Computed values

LAK on r²SCAN geometries gives an O atom (bonded to 1 In and 2 Zn; to 2 In and 2 Zn without the defect; 2.67 Å from the defect) at interstitial H (charge -1; as H on metal; nearest metals Zn at 1.8 Å, In at 1.8 Å, In at 2.6 Å, In at 3.2 Å and Ga at 3.3 Å) in InGaZnO₄ (amorphous) (remark: such values missed their lab check; a learned potential made the glass; usually not the lowest form at this charge; includes a lasting rearrangement of the glass) an electric quadrupole coupling constant C_Q of the O-17 nucleus of 3.95 MHz.